DFT results

trigonal NbMoN$_{2}$ in P3m1 / DFT (PBEsol) / atomic volume: 12.3 Å³/atom
Sr3Hf2TaO9 in P-3m1 / revPBE / electronic density of states near the Fermi level (within about 0.4 eV): 0.187 states/eV per atom
orthorhombic tin monoxide in Pmn2$_{1}$, +2% axial strain in the [001] direction / PBE+D3(BJ) / electron effective mass: 0.32 m₀
rhombohedral VCoNiSi$_{3}$ in R3m, uniaxial [0001] strain of +3.6%, laterally clamped / DFT (LDA) / electronic density of states near the Fermi level (within about 0.4 eV): 0.568 states/eV per atom